| formula | space group | case | method | remark | result |
|---|---|---|---|---|---|
| NiAs-type BiPt | #194 | - | PBE | - | density of states within about 0.2 eV of the Fermi energy 0.482 states/eV per atom; mean carrier speed at the Fermi energy 8.703 10⁵ m/s; G_VRH 29.69 GPa; isotropic Young's modulus in the Voigt–Reuss–Hill (VRH) scheme 81.50 GPa; elastic constant C11 137.5 GPa; elastic constant C12 94.05 GPa |
| TiPtSe4 | P2/m | at 4 GPa | r2SCAN+D3(BJ) | doubtful | density of states within about 0.2 eV of the Fermi energy 0.146 states/eV per atom |
| WNbTe₄ | - | sheet | PBEsol | - | density of states within about 0.2 eV of the Fermi energy 0.663 states/eV per atom |
| CuSiO₃ | #31 | at p = 1.5 GPa | PBE+D3(BJ) | - | density of states within about 0.2 eV of the Fermi energy 0.367 states/eV per atom |
| SnLuPBr | #160 | uniaxial strain ε = +0.75% along [0001] | r2SCAN | - | density of states within about 0.2 eV of the Fermi energy 0.519 states/eV per atom; mean carrier speed at the Fermi energy 2.583 10⁵ m/s |
| LaFeAl2O6 | Fm-3m | - | PBEsol | not the ground state; doubtful | density of states within about 0.2 eV of the Fermi energy 0.293 states/eV per atom; spin polarization ratio near the Fermi energy -61.85 % |
| Sn₂Ag₃Ni₃ | #6 | - | r2SCAN | - | density of states within about 0.2 eV of the Fermi energy 0.453 states/eV per atom |
| TiTaO4 | P-4m2 | at 12 GPa | RPBE | - | density of states within about 0.2 eV of the Fermi energy 0.686 states/eV per atom; spin polarization ratio near the Fermi energy 85.21 %; maximum local spin moment 0.564 Bohr magnetons |
| B20 NiSi | - | +2% strain along the [001] axis, no transverse cell relaxation | PBE | - | density of states within about 0.2 eV of the Fermi energy 0.356 states/eV per atom; E_strain 2.863 meV atom⁻¹; σ_uniaxial (tensile > 0) 4.027 GPa |
| WCePb₂S₆ | #123 | - | PBE | doubtful | density of states within about 0.2 eV of the Fermi energy 0.665 states/eV per atom; maximum local spin moment 0.515 Bohr magnetons |
| TaReS2Se2 | P3m1 | - | r2SCAN+rVV10 | - | density of states within about 0.2 eV of the Fermi energy 0.665 states/eV per atom |
| B2 MgLu | Pm-3m | - | PBE | - | density of states within about 0.2 eV of the Fermi energy 1.101 states/eV per atom; mean carrier speed at the Fermi energy 3.666 10⁵ m/s; unscreened plasma energy averaged over polarisation directions 4.710 eV; (ρλ)_avg over directions 10.15 10⁻¹⁶ Ω m² |
| CoPtSi | #216 | - | PBE | - | density of states within about 0.2 eV of the Fermi energy 0.533 states/eV per atom; mean carrier speed at the Fermi energy 5.417 10⁵ m/s |
| Ru₃MoZr₂Si₃ | #38 | +1.5% biaxial strain parallel to (001) | PBEsol | - | density of states within about 0.2 eV of the Fermi energy 0.622 states/eV per atom; E_strain 7.188 meV atom⁻¹; average in-plane stress (σxx + σyy)/2 (tensile > 0) 5.128 GPa |
| Ag₂Mg | #63 | at p = 8 GPa | WC | doubtful: this method may have relaxed the cell to another structure than the given one | density of states within about 0.2 eV of the Fermi energy 0.278 states/eV per atom |
| C49 HfSi₂ | - | - | PBEsol | - | density of states within about 0.2 eV of the Fermi energy 0.225 states/eV per atom |